GaInP<sub>2</sub> (space group P3m1); DFT (PBE); theoretical widest band gap in the vicinity of the Fermi level 0.547 eV; theoretical gap between the highest occupied and lowest unoccupied levels 0.547 eV; vs lab value: GaInP2 (phase not stated): band gap 1.83 eV (p-type layer in tandem cell)
SiC (11-20) surface (space group R-3m), 4.6 Å film; hybrid DFT (HSE06); work function 4.30 eV; vs lab value: SiC (phase not stated): work function 3.5 eV (thermionic emission)
TaV (space group P21/m), (100) surface, 8.3 Å film; RPBE; work function 3.09 eV
Pd4Se (space group P-421c), (001) surface, 8.5 Å film; DFT (PBE); density of electronic states g(E) within roughly 0.2 eV on either side of the Fermi level 0.734 states/eV per atom
GeSiO4 (space group Cmmm), (100) surface, 12.3 Å film; HSE06@PBE; E<sub>vac</sub> − E<sub>CBM</sub> 4.99 eV
La3YO6 (space group P3m1), neutral O vacancy (site 5 of 6), 30-atom cell, from the pure elements; SevenNet-0 (machine-learned potential); defect formation enthalpy ΔH<sub>f</sub> 6.18 eV
In<sub>2</sub>BrI (space group Amm2), substitutional Se on the Br site, 1 in 6; PET-MAD-S 1.6 (machine-learned potential); substitutional energy 0.89 eV
Ba2PCl (space group R-3m), (11-20) surface, 11.4 Å film; HSE06@PBE; IP 3.39 eV
zinc-blende CdSe (space group F-43m), (110) surface, 10.8 Å film; DFT (PBEsol); average nearest-neighbor distance ⟨d<sub>NN</sub>⟩ 2.592 angstrom; vertical distance between the film's topmost and bottommost nuclei 8.966 angstrom; minimum distance between any two atoms 2.567 angstrom
MoWTa (space group P3m1); DFT (PBE); length of lattice vector a 4.538 angstrom; length of lattice vector c 2.798 angstrom
Sr<sub>3</sub>BaSi<sub>8</sub> (space group R32); PET-MAD-S 1.6 (machine-learned potential); volume per atom 23.8 A^3/atom
half-Heusler MnNiSb (1 1 0) surface (space group F-43m), 4.1 Å film; DFT (r2SCAN); density of electronic states g(E) within roughly 0.2 eV on either side of the Fermi level 0.643 states/eV per atom; spin polarization P close to the Fermi level 38.70 %; highest spin magnetic moment among all atomic sites 4.053 Bohr magnetons